DFT results

crystal & system & functional & remark & ⁶⁷Zn quadrupolar coupling constant C_Q [MHz] \\
\hline
InGaZnO$_{4}$ in a low-density amorphous state at 4.75 g/cm³ & Zn atom (bonded to 4 O; 1.66 Å from the defect) at an O vacancy (charge +2; the missing O was bonded to 1 In, 1 Ga and 1 Zn; nearest metals Zn at 1.7 Å, In at 2.3 Å, Ga at 2.3 Å, Ga at 3.3 Å and Zn at 3.5 Å) & HSE06 on r²SCAN geometries & such values missed their lab check; a learned potential made the glass & -25.9 \\